Simulation summary

We ran DFT-r2SCAN on Mg substituting for Ge or Si at the Si0.5Ge0.5/Si(001) heterointerface (0.84×10¹⁴/cm²) (remark: the alloy is an ordered stand-in) and found that its energy change on moving the impurity from bulk silicon to the interface is -0.50 eV and its E(solute at interface) − E(solute in bulk Si0.5Ge0.5) is 0.08 eV. When P63/mmc Al5C3N(0001) on I41/amd ZrSiO4(100) is calculated with r2SCAN+rVV10, the ideal work of separation is 1.02 J/m^2, the shortest nearest-neighbour distance across the interface is 1.88 Å and the interfacial dipole shift is 0.28 eV. When the tetragonal OsAl2(101)/cubic HfO2(111) heterojunction is calculated with r2SCAN+rVV10 with HSE06 band edges, the VBO (OsAl2 − HfO2) is 4.73 eV and the CBO (OsAl2 − HfO2) is 0.34 eV. When hexagonal Cr2AlC(0001) grown on orthorhombic BaBr2(001) is calculated with r2SCAN+rVV10 (remark: this method failed a lab check: work of separation), the ideal work of separation is 0.89 J/m^2.